## a-Al₂O₃–largely disordered Y₃Sc interface, with 7 interfacial O atoms per nm²
r2SCAN results
remark: a learned potential made the glass
vacuum work function of the electrode cleaved from the insulator: 3.160 eV

## a-Ti₀.₇Sn₀.₃O₂/4H-SiC interface
dielectric-dependent PBE0 results
remark: a learned potential made the glass
calculated Eg of the dielectric: 4.775 eV

## AlF₃(011̄2)/rhombohedral InSe(0001)
r²SCAN+rVV10 with HSE06 band edges results
valence band offset of AlF₃ with respect to InSe: -7.84 eV
conduction band offset of AlF₃ with respect to InSe: 1.78 eV

## BP(100)/SrIn₂O₄(001) stack
r²SCAN+rVV10 results
interface separation energy: 2.09 J/m²
d_min (film–substrate): 1.40 Å
interfacial dipole: 1.73 eV

## BP(110)/SrTa₂O₆(100) stack
r²SCAN+rVV10 results
interface separation energy: 1.19 J/m²
d_min (film–substrate): 1.46 Å
interfacial dipole: 1.95 eV

## Hf₂Si(101)/hexagonal MoS₂(0001) stack
r²SCAN+rVV10 results
d_min (film–substrate): 2.48 Å
interfacial dipole: -1.37 eV

## a-SiO₂/mostly crystalline HfO₂ interface with a 75/25 Pa/B mixed-oxide layer
r2SCAN results
remark: a learned potential made the glass
ΔVT: -0.244 V
increase in stack thickness: 3.013 Å
formation energy E_f per cation (crystalline oxide reference): 0.195 eV

## junction between CdMgS (Cd content 93.75%) and ZnSTe (Te content 68.75%) (substrate: InP(001))
HSE06 + SOC results
conduction band offset of ZnS₀.₃₁₂₅Te₀.₆₈₇₅ with respect to Cd₀.₉₃₇₅Mg₀.₀₆₂₅S: 0.817 eV
valence band offset of Cd₀.₉₃₇₅Mg₀.₀₆₂₅S with respect to ZnS₀.₃₁₂₅Te₀.₆₈₇₅: -1.267 eV
calculated band gap Eg of Cd₀.₉₃₇₅Mg₀.₀₆₂₅S: 2.203 eV
calculated band gap Eg of ZnS₀.₃₁₂₅Te₀.₆₈₇₅: 1.752 eV